Simulation summary

Li6SrIn (space group R-3m) | r2SCAN meta-GGA | calculated density: 2.05 g cm⁻³ | energy relative to competing phases: 49 meV atom⁻¹ | cohesion energy: 1.83 eV atom⁻¹ | Fermi-level density of states: 0.44 per eV per atom